First-principles data

formula; symmetry; system; theory; mean outward shift of the defect site's first shell of neighbours [Å]; largest shift of a host atom [Å]
In4Al2As3Sb3; P1; neutral Al vacancy (V_Al) (next to 3 As and 1 Sb), 24-site supercell; GGA-PBEsol; -0.280; 0.741
TiHf2Si6; C222; neutral Si-on-Ti antisite defect (Si_Ti), 36-site supercell; GGA-PBEsol; 0.133; 0.201
ordered In0.25Al0.75Sb; Amm2; neutral In vacancy (V_In), 32-site supercell; GGA-PBEsol; -0.444; 0.498
ScInGaN3; P3m1; neutral N vacancy (V_N) (next to 3 In and 3 Sc), 24-site supercell; GGA-PBEsol; -0.001; 0.072
Ga2AlN3; I-4m2; neutral Al vacancy, 30-atom cell; GGA-PBEsol; 0.231; 0.232
Ti2NbN3; I4/mmm; neutral Nb vacancy (V_Nb), 30-site supercell; GGA-PBE; 0.023; 0.121
ZrTi3N4; Pm-3m; neutral Ti vacancy, 32-atom cell; GGA-PBEsol; 0.080; 0.096
Hf2TiSe6; C2/m; neutral Se vacancy (V_Se) (next to 1 Hf and 2 Ti), 27-site supercell; r2SCAN+D3(BJ); 0.356; 0.394
SrCo2As2; I4/mmm; neutral Co vacancy, 25-atom cell; GGA-PBEsol; -0.199; 0.205
Ge2Si; P3m1; neutral Si vacancy (site 4 of 4), 48-atom cell; GGA-PBEsol; -0.556; 2.110
ScBiO2Te; Fmm2; neutral Sc vacancy (V_Sc), -2% biaxial epitaxial strain on (110) (ordered-phase indexing), 25-atom simulation cell; GGA-PBEsol; 0.159; 0.177
GaAlN2; Cm; neutral Ga vacancy (site 1 of 3), 36-atom cell; GGA-PBEsol; 0.168; 0.185
BiSb5Se3Te6; Cm; neutral Te vacancy (V_Te) (site 5 of 6), 45-site supercell; r2SCAN+D3(BJ); -0.157; 0.399
IrCo3; P-6m2; neutral Co-on-Ir antisite, 36-atom cell; GGA-PBEsol; -0.029; 0.032
tetradymite-type Sb2SeTe2; -; neutral Se vacancy (V_Se), 35-site supercell; PBE+D3(BJ); -0.116; 0.117
ScCdAlO4; R3m; neutral Cd vacancy (V_Cd), 28-site supercell; GGA-PBEsol; 0.049; 0.181